First-principles data

## Ge7Si (P3m1, #156), -0.5% (0001) biaxial strain
GGA-PBE results
E_strain: 0.476 meV atom⁻¹
avg. in-plane stress (+ = tension): -0.802 GPa

## InF3 (Pm-3m, #221), -3.6% biaxial strain in (001), no Poisson relaxation
GW (G₀W₀@PBE) results
calculated band gap Eg: 8.07 eV
lab value: unstrained InF3 (R-3c): band gap 8.2 eV

## FeAu3 (Pm-3m, #221)
GGA-PBE results
remark: not the ground state
heat of formation: 0.19 eV/atom

## Fe7Si4 (P-6m2, #187), at the lattice parameters of Fe7Ge4
r2SCAN meta-GGA results
near-Fermi-level density of states (DOS, window half-width ≈ 0.4 eV): 0.597 states/eV per atom
spin polarization near EF: -43.31 %
maximum site-projected spin moment: 2.842 Bohr magnetons